Computed values

r²SCAN run on orthorhombic Co1 Hf6 Pd2 (Amm2), (010) slab, 20.6 Å thick layer finished: surface formation energy = 1.57 J m-2
HSE run on orthorhombic Au4 In1 Sn2 (Pbam), (010) slab, 15.6 Å thick layer (remark: doubtful: it includes the strain energy of another functional's geometry) finished: surface formation energy = 0.58 J m-2
r²SCAN+rVV10 run on monoclinic Cu2 Ni1 Sn4 (C2/m), (010) slab, 4.1 Å thick layer finished: surface formation energy = 1.01 J m-2
BEEF-vdW run on CaNbO3 (R3c), (11-20) surface, 8.3 Å film (remark: doubtful: it includes the strain energy of another functional's geometry) finished: surface formation energy = 1.16 J m-2
vdW-DF2 run on VFePtPd (I-4m2), (100) surface, 7.5 Å film (remark: doubtful: it includes the strain energy of another functional's geometry) finished: surface formation energy = 1.97 J m-2
r²SCAN+D3(BJ)-ATM run on orthorhombic Cu1 K1 S1 (Pnma), (001) slab, 9.3 Å thick layer finished: surface formation energy = 0.47 J m-2
GGA-PBEsol run on monoclinic Ag1 Cu2 La8 (C2/m), (110) slab, 14.8 Å thick layer finished: surface formation energy = 0.97 J m-2
r²SCAN run on TlNi3O6 (C2/m), (010) surface, 16.9 Å film finished: surface formation energy = 0.95 J m-2
r²SCAN run on tetragonal Rh1 Sn1 Sr1 (P4/nmm), (100) slab, 11.2 Å thick layer finished: surface formation energy = 0.71 J m-2
MACE-MPA-0 (machine-learned potential) run on monoclinic Fe5 Ni7 (C2/m), (100) slab, 10.5 Å thick layer finished: surface formation energy = 2.61 J m-2
GAM run on monoclinic Ba1 Ga1 Li1 P2 (C2/m), (100) slab, 10.8 Å thick layer (remark: doubtful: it includes the strain energy of another functional's geometry) finished: surface formation energy = 0.79 J m-2
GGA-PBEsol run on L12 NbRu3 (Pm-3m), (311) slab, 5.8 Å thick layer finished: surface formation energy = 3.20 J m-2
r²SCAN run on Nb2ZnAl3 (P63/mmc), (10-10) surface, 4.4 Å film finished: surface formation energy = 2.05 J m-2
r²SCAN run on tetragonal La1 Mg8 (I4/mmm), (110) slab, 20.3 Å thick layer finished: surface formation energy = 0.81 J m-2
HISS run on tetragonal Al1 Zn1 (P4/nmm), (100) slab, 4.2 Å thick layer (remark: doubtful: it includes the strain energy of another functional's geometry) finished: surface formation energy = 1.07 J m-2
r²SCAN run on tetragonal Ir1 O6 Sc2 (P4_2/mnm), (001) slab, 9.3 Å thick layer finished: surface formation energy = 1.60 J m-2
rMS-RPBEl run on rhombohedral Ir1 La1 Ni2 (R3m), (11-20) slab, 8.4 Å thick layer (remark: doubtful: it includes the strain energy of another functional's geometry) finished: surface formation energy = 1.65 J m-2
PET-OMAD-S (machine-learned potential) run on CaCuZnAl (R3m), (11-20) surface, 8.5 Å film finished: surface formation energy = 1.06 J m-2
optB86b-vdW run on monoclinic S2 Sn1 Sr1 (Cm), (010) slab, 11.7 Å thick layer (remark: doubtful: it includes the strain energy of another functional's geometry) finished: surface formation energy = 0.41 J m-2
SevenNet-0 (machine-learned potential) run on monoclinic N1 O5 Sc5 (C2/m), (100) slab, 14.0 Å thick layer finished: surface formation energy = 1.71 J m-2
r²SCAN+rVV10 run on orthorhombic Au1 Co1 K2 O4 (Amm2), (010) slab, 8.8 Å thick layer (remark: doubtful: it includes the strain energy of another functional's geometry) finished: surface formation energy = 0.32 J m-2
r²SCAN run on monoclinic Ca2 Rh2 Sb1 (C2/c), (100) slab, 14.4 Å thick layer finished: surface formation energy = 1.19 J m-2
PET-OMat-S (machine-learned potential) run on orthorhombic Si1 Ti1 (Cmmm), (010) slab, 6.2 Å thick layer finished: surface formation energy = 1.02 J m-2
HSE run on tetragonal Cr1 Cu1 O3 S1 Sr2 (P4/nmm), (100) slab, 7.7 Å thick layer finished: surface formation energy = 0.89 J m-2
r²SCAN+rVV10 run on trigonal Cu5 Ni1 (P-3m1), (10-10) slab, 8.7 Å thick layer (remark: doubtful: it includes the strain energy of another functional's geometry) finished: surface formation energy = 2.24 J m-2
optB88-vdW run on trirutile LiNbWO6, (100) slab, 4.7 Å thick layer (remark: doubtful: it includes the strain energy of another functional's geometry) finished: surface formation energy = 0.97 J m-2
HSE run on hexagonal Ca1 Pd2 Sn1 (P6_3/mmc), (10-10) slab, 11.8 Å thick layer (remark: doubtful: it includes the strain energy of another functional's geometry) finished: surface formation energy = 1.14 J m-2
HSE run on monoclinic As1 P5 Y6 (C2/m), (010) slab, 17.9 Å thick layer (remark: doubtful: it includes the strain energy of another functional's geometry) finished: surface formation energy = 1.62 J m-2
PET-MAD-S 1.6+D3(BJ) (machine-learned potential) run on vacancy-ordered double perovskite Cs2SnBr6, (111) slab, 6.2 Å thick layer finished: surface formation energy = 0.15 J m-2
HSE run on orthorhombic Cu1 O1 Sc3 (Cmcm), (110) slab, 6.3 Å thick layer (remark: doubtful: it includes the strain energy of another functional's geometry) finished: surface formation energy = 1.45 J m-2
PET-OMat-S (machine-learned potential) run on tetragonal Se1 Zr3 (I-4), (100) slab, 11.0 Å thick layer finished: surface formation energy = 1.34 J m-2
LDA run on hexagonal Ca3 In1 N3 (P6_3/m), (0001) slab, 12.5 Å thick layer (remark: doubtful: it includes the strain energy of another functional's geometry) finished: surface formation energy = 0.75 J m-2